r²SCAN predicts that CuAgN2O4 (space group Cm) (remark: doubtful) has a directional harmonic mean hole mass ⟨1/m_h*⟩⁻¹ of 7.274 m0.